Calculated properties

cubic intermetallic BaOsGa₃ (space group #221) by r²SCAN => ⟨q_Bader⟩(Ba) 1.12 e, ⟨q_Bader⟩(Os) -1.28 e, ⟨q_Bader⟩(Ga) 0.06 e
monoclinic La₃AuO₆ (lanthanum gold oxide) (space group #10) by r²SCAN => 2p-projected electron count per O site in the occupied bands 4.8, oxygen 2p band centre (filled states only, valence band top at zero) -1.83 eV